Calculated properties

Q: What does a mean-field microkinetic model on optB88-vdW//rev-vdW-DF2 (worse than guessing on published processes) give for thermal ALD of NiAl on Al/Ni-terminated NiAl(110) from Ni(dmap)2, then AlCl3, then H2 (doses: 10 Pa for 2 s then 100 Pa for 10 s then 100 Pa for 10 s, with 5 s purges, dmap: 1-dimethylamino-2-propoxide) (remark: this model missed its lab check; growth from the precursor alone may be false; the model has no sink for the precursor's carbon, so any that stays limits growth; saturation is unsure, as dense layers rebuild the surface; self-limited growth, off the film's composition, with solid Al2O3 favoured; not yet steady; growth that counts as self-limited may still rise with the dose)?
A: The net Al growth per cycle at 300 °C is 2.5 atoms/nm², the net Ni growth per cycle at 300 °C is 25 atoms/nm², the net Al growth per cycle at 400 °C is 1.1 atoms/nm² and the net Ni growth per cycle at 400 °C is 3.5 atoms/nm².